{"formula": "C (carbon)", "sg": "Fd-3m", "case": "under (110)[1-10] shear, all other stress components relaxed", "xc": "RPBE", "remark": "the same calculation in r2SCAN missed its lab check; another distortion may set in much earlier", "ideal shear strength (first peak of the true stress) [GPa]": 126.7}
{"formula": "pristine RuAl(110)", "case": "C atom (bonded to 3 H and Si; one of 2 alike) of intact adsorbed SiMe2Cl2, θ = 1.00 nm⁻²", "xc": "PBEsol ΔSCF on r2SCAN+rVV10 geometries", "remark": "its lab check passed, but had no case like this; at best metastable, as a reacted form is lower; the hole is probably overscreened in this small cell", "core-level C 1s binding energy (from the Fermi level, calibrated to one measured line) [eV]": 284.97}
{"formula": "a-Al2O3 with an OH site density of 7.2 sites/nm²", "case": "reaction [C6H6N]* + MoOCl4 → Cl* + [C6H6N]MoOCl3 at a full inhibitor layer of aniline (bound by aniline + OH* → C6H6N* + H2O; 4.5 per nm²), less one molecule per cell,, 1.11 nm² supercell", "xc": "optB88-vdW//r2SCAN+rVV10", "remark": "not checked against measurements; one patch of a glass that a learned potential made; the slab has a lower form", "reaction energy (from the separated reactants to the separated products) [eV]": -0.24}
{"formula": "SiCH3 adsorbed on Ni-terminated δ-Ni2Si(100) (axes b < a < c)", "xc": "optB88-vdW//rev-vdW-DF2", "remark": "the same calculation in rev-vdW-DF2 missed its lab check", "formation energy (against CH4(g), SiH4(g) and H2(g)) [eV]": -0.62}
{"formula": "pristine InP(110)", "case": "C atom (in C2H6N; bonded to 3 H and N; one of 2 alike) of the adsorbed product of the step SiMe3(NMe2) → SiMe3* + NMe2*, θ = 0.68 nm⁻²", "xc": "HSE06 ΔSCF on r2SCAN+rVV10 geometries", "remark": "not checked against measurements; the product may have lower forms", "core-level C 1s binding-energy shift (relative to C bonded to 3 H and N in gaseous SiMe3(NMe2)) [eV]": -1.63}
{"formula": "an O vacancy near the interface of amorphous Al2O3 on amorphous InGaZn4O7", "case": "1.4 Å into the amorphous InGaZn4O7 from interface 2, at a site bonded to 2 In + 2 Zn", "xc": "r²SCAN", "remark": "one site in one model; not converged with the cell's size; a lower structure may be missing; the same calculation in HSE06 missed its lab check", "effective correlation energy U (charge +1) [eV]": -0.58}
{"formula": "short-circuited Ru(0001)/Hf0.5Zr0.5O2(111)/Ru(0001) capacitor with a polar Pca2_1 film", "case": "6 cation planes thick, ordered alloy, at +2% biaxial strain, hcp Ru strained to fit the film, abrupt single-domain model, polarization counted from cubic fluorite, at the interface that the polarization points toward", "xc": "r2SCAN+rVV10", "remark": "not checked against measurements", "distance from the film's outermost cations to the electrode's first plane [Å]": 2.77, "buckling of the electrode's first plane [Å]": 0.16, "Bader charge of the nearer half of the electrode [e/nm²]": -0.68, "mean Bader charge of the film's outermost O [e]": -1.27, "greatest height of the film's O beyond its outermost cations [Å]": 0.77}
{"formula": "P21/c Hf0.5Zr0.5O2 with 3.12% of the cations replaced by Zn, charge-balanced by O vacancies at 1.56% site concentration", "case": "no applied stress, one SQS realization with cell contents Zr16Hf15ZnO63", "xc": "LDA", "remark": "not checked against measurements", "mean optical permittivity": 5.10}